When orthorhombic Mn$_{6}$NbZr$_{5}$ (Immm, No. 71) is calculated with r2SCAN meta-GGA, the D(E$_{F}$) is 0.84 per eV per atom. We ran r2SCAN+U on monoclinic InFeLa$_{2}$O$_{6}$ (P2$_{1}$/c, No. 14) and found that its volume dependence of the magnetic moment, ∂ln m/∂ln V is 0.03 and its bulk modulus under hydrostatic loading is 167 GPa. We ran r2SCAN meta-GGA on the Mössbauer hyperfine parameters of 121Sb in hexagonal Pd$_{6}$GeSb$_{2}$ (P$\bar{6}$2m, No. 189) and found that its Sb IS vs. InSb is 0.66 mm/s, its nuclear quadrupole coupling constant of antimony is -5.56 mm/s, its antimony electric field gradient (V$_{zz}$) is 12.7 ×10²¹ V/m² and its EFG asymmetry parameter η at the Sb site is 0.00. We ran r2SCAN meta-GGA on IrGe2 (Pnnm) and found that its bulk modulus B$_{0}$ is 152 GPa. When orthorhombic Pd$_{3}$HfSc$_{2}$ (Cmmm, No. 65) is calculated with r2SCAN meta-GGA, the calculated band gap is 0.00 eV. We ran r2SCAN+U on CoNi$_{2}$O$_{4}$ spinel (Fd$\bar{3}$m, No. 227) and found that its volume per atom is 9.8 Å³ per atom. When orthorhombic PaS$_{2}$Cl (Cmcm, No. 63) is calculated with r2SCAN+rVV10, the volume per atom is 22.9 Å³ per atom. We ran r2SCAN meta-GGA on Sc2NiZnC (P4/mmm) and found that its (ρλ)_max (worst transport axis) is 17.0 ×10⁻¹⁶ Ω m².